First-principles data

We ran PBEsol on HSE06 geometries on a hydrogen interstitial (H$_\text{i}$) in GaN (gallium mononitride) (charge 0, spin 1/2, about C3v symmetry, nucleus: Ga with 4 N at 1.95 Å, 3.97 Å from the atom with the most spin, mean of 3 alike) (remark: this charge is never the stable one; rough, as it's sensitive to the k-mesh; the isotropic part lacks core polarization) and found that its A$_{iso}$(⁶⁹Ga) is 15.0 MHz and its dipolar hyperfine coupling T(⁶⁹Ga) (A∥ = A$_{iso}$ + 2T) is 1.16 MHz.
We ran DD-PBE0 on HSE06 geometries on the gallium self-interstitial (Ga$_\text{i}$) in GaP (gallium monophosphide) (charge +2, spin 1/2, about Td symmetry, nucleus: Ga with 4 P at 2.34 to 2.45 Å, 4.86 Å from the atom with the most spin, mean of 4 alike) (remark: the isotropic part lacks core polarization) and found that its A$_{iso}$(⁶⁹Ga) is 168 MHz and its dipolar hyperfine coupling T(⁶⁹Ga) (A∥ = A$_{iso}$ + 2T) is 16.8 MHz.